First-principles data

- α-NiS (101̄0) in P6₃/mmc, 8.8 Å film: DFT-r2SCAN work function 5.5 eV